{"compound": "B1 strontium oxide(100) surface", "measured": "SrO (Fm-3m): electron affinity = 1 eV", "method": "DD-RSH-CAM, as a correction to r2SCAN+rVV10", "E_vac − E_VBM (DD-RSH-CAM) [eV]": 5.43, "depth of the DD-RSH-CAM conduction band minimum below the vacuum level [eV]": -0.96}
{"compound": "orthorhombic ZnGeN2", "space_group": "Pna21", "system": "(010) surface", "method": "DD-RSH-CAM, as a correction to r2SCAN", "E_vac − E_VBM (DD-RSH-CAM) [eV]": 7.13, "depth of the DD-RSH-CAM conduction band minimum below the vacuum level [eV]": 3.42}
{"compound": "AlSb3O6(010) surface", "space_group": "Cmc2_1, #36", "method": "DD-RSH-CAM, as a correction to r2SCAN+rVV10", "remark": "the crystal distorts in a learned potential", "E_vac − E_VBM (DD-RSH-CAM) [eV]": 7.25, "depth of the DD-RSH-CAM conduction band minimum below the vacuum level [eV]": 2.32}
{"compound": "calcium oxide(100) surface", "measured": "CaO (Fm-3m): electron affinity = 1 eV", "method": "DD-RSH-CAM, as a correction to r2SCAN+rVV10", "E_vac − E_VBM (DD-RSH-CAM) [eV]": 5.88, "depth of the DD-RSH-CAM conduction band minimum below the vacuum level [eV]": -1.19}
{"compound": "GaY3O6(110) surface", "space_group": "Cmc2_1, #36", "method": "DD-RSH-CAM, as a correction to r2SCAN", "E_vac − E_VBM (DD-RSH-CAM) [eV]": 7.11, "depth of the DD-RSH-CAM conduction band minimum below the vacuum level [eV]": 0.30}
{"compound": "SiTeS", "space_group": "P21/c", "system": "(100) surface", "method": "DD-RSH-CAM, as a correction to r2SCAN+rVV10", "E_vac − E_VBM (DD-RSH-CAM) [eV]": 6.29, "depth of the DD-RSH-CAM conduction band minimum below the vacuum level [eV]": 3.18}
{"compound": "K3LaP2O8(100) surface", "space_group": "P2_1/m, #11", "method": "DD-RSH-CAM, as a correction to r2SCAN+rVV10", "remark": "about 1.4 eV more on a face of like energy", "E_vac − E_VBM (DD-RSH-CAM) [eV]": 6.91, "depth of the DD-RSH-CAM conduction band minimum below the vacuum level [eV]": -2.34}
{"compound": "huttonite (thorium silicate)", "system": "(011) face", "method": "DD-RSH-CAM, as a correction to r2SCAN+rVV10", "E_vac − E_VBM (DD-RSH-CAM) [eV]": 9.17, "depth of the DD-RSH-CAM conduction band minimum below the vacuum level [eV]": 0.47}
{"compound": "Zn2BO4H(10-1) surface", "space_group": "P2_1, #4", "method": "DD-RSH-CAM, as a correction to r2SCAN+rVV10", "E_vac − E_VBM (DD-RSH-CAM) [eV]": 8.20, "depth of the DD-RSH-CAM conduction band minimum below the vacuum level [eV]": 0.60}
{"compound": "KPN2(110) surface", "space_group": "I-42d, #122", "method": "DD-RSH-CAM, as a correction to r2SCAN+rVV10", "E_vac − E_VBM (DD-RSH-CAM) [eV]": 5.49, "depth of the DD-RSH-CAM conduction band minimum below the vacuum level [eV]": -0.94}
{"compound": "HoKO2(10-14) surface", "space_group": "R-3m, #166", "method": "DD-RSH-CAM, as a correction to r2SCAN+rVV10", "remark": "4f levels left out", "E_vac − E_VBM (DD-RSH-CAM) [eV]": 6.00, "depth of the DD-RSH-CAM conduction band minimum below the vacuum level [eV]": -1.34}
{"compound": "indium antimonide(110) surface", "measured": "ionisation energy = 4.77 eV (single crystal, (110) face, 300 K, p-type, 5e14 cm-3, photoelectric emission), electron affinity = 4.59 eV (single crystal, (110) face, photoelectric threshold minus gap)", "method": "DD-RSH-CAM, as a correction to r2SCAN+rVV10", "E_vac − E_VBM (DD-RSH-CAM) [eV]": 4.74, "depth of the DD-RSH-CAM conduction band minimum below the vacuum level [eV]": 4.06}
{"compound": "LaSi3N5(100) surface", "space_group": "P2_12_12_1, #19", "method": "DD-RSH-CAM, as a correction to r2SCAN+rVV10", "remark": "about 0.8 eV more on a face of like energy", "E_vac − E_VBM (DD-RSH-CAM) [eV]": 5.26, "depth of the DD-RSH-CAM conduction band minimum below the vacuum level [eV]": -0.15}
{"compound": "orthorhombic calcium hafnate(010) surface", "space_group": "Pnma, #62", "method": "DD-RSH-CAM, as a correction to r2SCAN", "E_vac − E_VBM (DD-RSH-CAM) [eV]": 7.14, "depth of the DD-RSH-CAM conduction band minimum below the vacuum level [eV]": -0.46}
{"compound": "RbAlSi3O8", "space_group": "P-1", "system": "(100) surface", "method": "DD-RSH-CAM, as a correction to r2SCAN+rVV10", "E_vac − E_VBM (DD-RSH-CAM) [eV]": 10.88, "depth of the DD-RSH-CAM conduction band minimum below the vacuum level [eV]": 0.99}
{"compound": "LaP3O9", "space_group": "C2221", "system": "(110) surface", "method": "DD-RSH-CAM, as a correction to r2SCAN+rVV10", "E_vac − E_VBM (DD-RSH-CAM) [eV]": 9.46, "depth of the DD-RSH-CAM conduction band minimum below the vacuum level [eV]": -0.72}